Computed values

Compound, Symmetry, Theory, Electron effective mass m* [m_0]
GaAl5N6, P-6m2, DFT (r2SCAN), 0.35